formula  symmetry  case  theory  remark  result
clean (111) facet of Cu  -  reaction Ru(EtCp)2 → C14H17Ru* + H* (by C-H scission; Ru(EtCp)2 = bis(ethylcyclopentadienyl)ruthenium) at a full inhibitor layer of hexafluoroacetylacetone (enol) (bound by Hhfac → C5HO2F6* + ½ H2; 2.7 per nm²), less one molecule per cell,, supercell area of 1.48 nm²  optB88-vdW//r2SCAN+rVV10  not checked against measurements; an unconfirmed saddle; the inhibitors move aside, over an unknown barrier  transition-state energy (relative to the separated reactants) 0.42 eV; activation barrier (from the adsorbed state) 1.94 eV; shift of the transition-state energy by the inhibitor (inhibited less uninhibited surface, each at its best site) 0.25 eV
NH₂/NH-terminated β-Si₃N₄(0001) (6.0 NH₂ nm⁻², 6.0 NH nm⁻²)  -  loss peak (mostly the antisymmetric N-H stretch of weakly hydrogen-bonded NH2 bonded to Hf and Si) in the infrared difference spectrum (after less before, reacting groups only, field normal to the surface, 20 cm-1 line width) of the step N-HfCl3* + NH3 → N-HfCl2(NH2)* + HCl (earlier: HfCl4 binds at N-H and loses Cl as HCl), simulation cell of 1.5 nm²  r2SCAN+rVV10  such values missed their lab check in r2SCAN+rVV10; the product may have lower forms  harmonic wavenumber 3557 cm-1
polar orthorhombic (Pca21) ZrO2 with Y on 3.12% of the cation sites and F on 1.56% of the anion sites  -  stress-free, one quasi-random Zr31YO63F cell, uniform polarization reversal with the polar and spacer layers swapping roles  DFT-r2SCAN  not checked against measurements  switching barrier 46.6 meV per formula unit; energy of the reversed state relative to the start, with the dopants left in place 15.6 meV per formula unit; spontaneous polarization (half the charge switched along c) 50.1 μC/cm²
aqueous cleavage of the Si-H bond of Si(AsH2)(SiH3)(OH)-H (a cluster model of silicon with arsenic) by HF2⁻  -  associative attack at 1 molar etchant, with 3 more water molecules included explicitly  PBE0-D3(BJ)/SMD//B3LYP-D4  this method missed its lab check  Gibbs energy barrier at 25 °C (largest rise from the reactants or any minimum reached first) 54.5 kJ/mol; log10 of the Eyring rate per bond in s⁻¹ (25 °C, 1 mol/L of etchant) 3.2
clean (110) facet of W  -  reaction Ru(tmm)(CO)3 → C7H5O3Ru* + H* (by C-H scission; Ru(tmm)(CO)3 = tricarbonyl(trimethylenemethane)ruthenium) at a full inhibitor layer of pyridine (bound by pyridine → C5H4N* + ½ H2; 4.7 per nm²), less one molecule per cell,, supercell area of 1.48 nm²  optB88-vdW//r2SCAN+rVV10  not checked against measurements; the inhibitors move aside, over an unknown barrier; the top may be a constrained point on the way into the layer  transition-state energy (relative to the separated reactants) 0.30 eV; shift of the transition-state energy by the inhibitor (inhibited less uninhibited surface, each at its best site) 4.89 eV
C–N cleavage step CN(ad) → C(ad) + N(ad) on Rh(111) initially covered with 6.0 × 10¹⁴ N atoms per cm²  -  A = 1.01 nm²  RPBE//rev-vdW-DF2  the layer rearranges into a lower form than its reference; the layer has a lower arrangement that the search missed  reverse activation barrier from the separately adsorbed products 1.56 eV
clean monoclinic HfO₂(1̄11) slab  -  Cl atom (bonded to Hf of the surface) of the adsorbed product of the step HfCl4 → HfCl3* + Cl*, θ = 0.76 nm⁻²  r2SCAN+rVV10  the product may have lower forms  bond length Cl-Hf (to the surface) 2.42 Å; height above the adsorbate-free surface's top heavy atom 1.6 Å
Ru(CH2CHCCH2)(PhEt) adsorbed on Ru(10-15)  -  PhEt: ethylbenzene  RPBE//rev-vdW-DF2  the same calculation in rev-vdW-DF2 missed its lab check; some starts fell apart, so it may be short-lived  formation energy (against Ru(s), CH4(g) and H2(g)) 12.37 eV
α-quartz SiO2(0001) with 9.7 geminal silanols per nm²  -  etch step (*O)SiF3 + H2S(g) → *OH + SiF3(SH)(g) (H2S breaking the last Si-O back bond; once the site has reacted with 1 HF), 1.44 nm² cell  r2SCAN+rVV10  this method missed its lab check on barriers  activation barrier (from the adsorbed state) 1.86 eV; transition-state energy (relative to the separated reactants) 1.41 eV; reverse barrier (from the adsorbed products) 1.19 eV
gaseous Si(NMe2)3(OMe)  -  name: tris(dimethylamino)(methoxy)silane  ωB97X-D3(BJ)  -  zero-point energy 8.003 eV
InGaZnO₄ quenched into the amorphous state at 3 K ps⁻¹  -  O atom (bonded to 1 In and 2 Ga; 2.60 Å from the defect) at interstitial H (charge -1; as a hydroxyl; nearest metals Ga at 2.4 Å, In at 2.6 Å, Ga at 2.7 Å, Ga at 2.9 Å and Zn at 3.1 Å)  HSE06 on r2SCAN geometries  such values missed their lab check; a learned potential made the glass; metals trap two of the electrons, and in HSE06 such forms are almost never as stable as charge +1  quadrupole coupling C_Q of ¹⁷O 4.55 MHz
bare WC(0001), ending in W  -  bis(ethylcyclopentadienyl)ruthenium adsorbed on a full inhibitor layer of aniline (bound by aniline → C6H6N* + ½ H2; 3.4 per nm²), less one molecule per cell,, 0.88 nm² supercell, gas pressure 10 Pa  transition-state theory on optB88-vdW//r2SCAN+rVV10  not checked against measurements; crowded by its periodic images; with estimated vibrations  log10 of the equilibrium fractional coverage by the intact molecule, ignoring reactions (250 °C) -0.6
the gas-phase reaction MoO2Br2 + Si(NH2)3 → MoO2Br + SiBr(NH2)3  -  second reactant: a molecular model of a K centre, which is a threefold Si with an unpaired electron; surface modeled: silicon nitride  PW6B95-D3(BJ)//ωB97X-D3(BJ)  not checked against measurements; the pair has a much lower bound form, so the molecule may stay on the site instead  reaction enthalpy at 298 K -73.2 kJ/mol
aniline adsorbed on hydroxylated anatase TiO2(001), with 4.7 terminal OH per nm²  -  0.78 intact molecules per nm²  HSE06-D3//r2SCAN+rVV10  not checked against measurements; the real surface's reconstruction is left out  adsorption energy (negative if bound) -1.19 eV
Pt(111) at a terrace loading of 3.7 F/nm²  -  etch step *PtF2 + *F → PtF3(g) (the Pt is an adatom, and takes F from the terrace), cell area 1.07 nm²  transition-state theory on rev-vdW-DF2//r2SCAN+rVV10  not checked against measurements; its electronic state is in doubt; the products lie above the transition state  log10 of the rate constant of crossing the barrier in s⁻¹ (25 °C) 0.3; log10 of the rate constant of crossing the barrier in s⁻¹ (250 °C) 5.6; log10 of the rate constant of crossing the barrier in s⁻¹ (600 °C) 8.4
WSi₂  I4/mmm, tetragonal  freestanding 0.77-nm-diameter nanowire oriented along the [001] direction, wire stoichiometry W₉Si₁₈, 27 atoms in the 1D unit cell, temperature 300 K, axial current flow  PBEsol + non-self-consistent spin-orbit coupling on rescaled r2SCAN geometries  not checked against measurements; the k-mesh may miscount a channel; run without spin, though it may be magnetic  ballistic conductance 5.98 G₀; ballistic conductance per cross-sectional area 0.999 ×10¹⁵ S/m²; ratio to the bulk's ballistic conductance per area 6.77; ratio to the bulk's conductivity (at the same constant relaxation time) 3.82